the 180° domain wall on (21-30) in wurtzite LiI (an IDB* with a kink every 2½ cells, whose step moves those kinks, at +3% biaxial strain across the polar axis) was studied in r2SCAN+rVV10, where its average length of the bonds formed by Li within a ferroelectric domain equals 2.785 Å, its average length of the bonds formed by Li at the domain boundary equals 2.788 Å and its avg. Li bond length, DW migration TS equals 2.784 Å.
the reaction Al(CH3CH(CH2)CH3)2(CH3)* → Al(CH3CH(CH2)CH3)(CH3)* + CH3CH(CH2)CH3* on Al-terminated Al3Ta(110) was studied in harmonic transition-state theory on RPBE//rev-vdW-DF2 (remark: a bond is so stretched that an adsorbate may be little more than its pieces; the saddle has no imaginary mode on a rigid slab; the path may not begin at the reactant's pose), where its log10(k1/s⁻¹), forward step, T = 200 °C equals 9.9, its log10(k1/s⁻¹), forward step, T = 300 °C equals 10.3 and its log10(k1/s⁻¹), forward step, T = 400 °C equals 10.6.
Within B2GP-PLYP-D3(BJ)//ωB97X-D3(BJ), the gas-phase dissociative ionization e⁻ + TeCl(NEtMe) → Te(NEtMe) + Cl⁺ + 2 e⁻ (remark: not checked against measurements) is found to have a 0 K thermochemical threshold energy of 15.56 eV.
A surface Co atom (bonded to H and 9 Co, and to 2 B of the adsorbate; level with the adsorbate-free surface's top heavy atom) beside reacted B2H6 (split into B2H5 (on Co) and H (on Co)) on adsorbate-free Co(0001) (at a coverage of 1.19/nm²) was studied in r2SCAN+rVV10 (remark: other products may be lower), where its Co–H bond length equals 1.74 Å, its shortest Co-Co bond distance equals 2.41 Å, its largest bond length d(Co–Co) equals 2.52 Å and its cobalt–boron bond distance to the adsorbate equals 2.10 Å.
Within optB86b-vdW on r2SCAN geometries, Pd migration by the vacancy mechanism in Al3Sc (Pm-3m) (on Al's site, paired with a vacancy of Al, rich limits set by the pure elements or spontaneous vacancies, ignoring other compounds) (remark: the same calculation in r2SCAN missed its lab check; diffusion in real samples may be far faster) is found to have an activation energy of diffusion with equilibrium vacancies, Al-rich of 2.87 eV and an activation energy of diffusion with equilibrium vacancies, Sc-rich of 2.23 eV.
Y adatom on free-standing 1H-MoS2 monolayer with a θ = 21.8° 5-7 tilt GB featuring Mo-Mo bonds was studied in r2SCAN+rVV10 (remark: this method missed its lab check), where its Eb at the lowest-energy site, relative to the free atom (positive = bound) equals 6.63 eV, its saddle-point energy for permeation relative to the free atom equals -2.37 eV, its relative energy of the deepest site (zero: Y atom in its bulk) equals -2.30 eV, its transition-state energy for passing through the sheet, relative to bulk Y equals 1.96 eV, its ΔE_min (ref. adatom on pristine sheet) equals -3.99 eV and its relative energy of the pass-through transition state (zero: adatom on pristine sheet) equals 0.27 eV.
Within HSEsol, Si replacing Zn next to a Zn monovacancy in wurtzite ZnO (energetically preferred configuration in each charge state) (remark: not checked against measurements) is found to have a min eig(Pij), elastic dipole tensor, q = +1, EF − E_VBM = 0 (positive for expansion) of -2.0 eV, an intermediate principal value of the elastic dipole tensor (positive = expansive) for charge state +1, Fermi level at the VBM of -1.2 eV and a highest elastic dipole principal value for the defect with charge +1, Fermi level at the top of the valence band (expansion positive) of 2.5 eV.
Within PBE0-D3(BJ)/SMD//B3LYP-D4, the aqueous cleavage of the Si-O bond of Si(OH)2F-OSiH3 (a cluster model of SiO2) by OH⁻ with N(CH3)4⁺ (3 further explicit waters, etchant at 1 mol/L, its parts already together, associative path) (remark: this method missed its lab check) is found to have a Gibbs free energy barrier at 25 °C (largest rise from the reactants or any preceding minimum) of 56.3 kJ/mol and a per-bond log10 TST rate (rate in s⁻¹) for 1 M preassociated etchant at T = 25 °C of 2.9.
The reaction [C6H6N]* + Ru(tmm)(CO)3 → [C6H6N]Ru(tmm)(CO)2* + CO (Ru(tmm)(CO)3 = tricarbonyl(trimethylenemethane)ruthenium) at a full inhibitor layer of aniline (bound by aniline → C6H6N* + H*; 1.4 per nm²), less one molecule per cell, on a-SiO2 in the dried state (surface concentration of free OH: 1.4/nm²) with Si sites that are strained and exposed (cell footprint 1.45 nm²) was studied in ωB97M-V//r2SCAN+rVV10 (remark: not checked against measurements; an unconfirmed saddle; one patch of a glass that a learned potential made; the slab has a lower form), where its apparent barrier (transition state vs. separated reactants) equals 1.21 eV and its energy barrier with respect to the adsorbed state equals 1.92 eV.
Within transition-state theory on r2SCAN+rVV10, tetrakis(dimethylamido)hafnium adsorbed on a full inhibitor layer of thiophene (bound by thiophene → C4H4S*; 2.5 per nm²) on clean ruthenium (0001) surface (surface cell area 1.57 nm², p = 10 Pa) (remark: not checked against measurements; with estimated vibrations) is found to have a log10 of the fractional coverage of physisorbed or chemisorbed intact molecules in equilibrium with the gas at 250 °C, not counting reactions of -8.7.
the O-site N dopant in amorphous InGaZnO (In/Ga/Zn = 2/1/2) (on a host O site, original nearest neighbours Ga (1.78 Å), Ga (1.91 Å) and In (2.15 Å)) was studied in r2SCAN (remark: a learned potential made the glass; not checked against measurements, and a related check on crystals missed; a single hole may be bound too weakly; one site in one model), where its (+/0) CTL below the CBM equals 0.41 eV, its (0/−) CTL below the CBM equals 0.11 eV, its (+/0) CTL above the VBM equals 0.85 eV and its (0/−) CTL above the VBM equals 1.14 eV.
Within PBEsol, Cu (Fm-3m) is found to have a lattice parameter a of 3.564 Å. Experiment gives it a = 3.61 Å (fcc, 298 K).